initially bare TiN(100), then modified (added O: 22.4 per nm²), recoil ejection of Ti from the surface, kick along the outward normal to the Ti atom, which has 5 Ti-O bonds to the surface and lies 2.15 Å below the highest atom, 0.71 nm² cell at 0 K, one trajectory after a recoil of 14.77 eV by r2SCAN molecular dynamics → rise of the Ti (at 7.18 fs) 0.54 Å, rise of the Ti (at 15.03 fs) 1.07 Å, rise of the Ti (at 22 fs) 1.52 Å, rise of the Ti (at 31.2 fs) 2.05 Å, rise of the Ti (at 41.99 fs) 2.59 Å, rise of the Ti (at 53.05 fs) 3.03 Å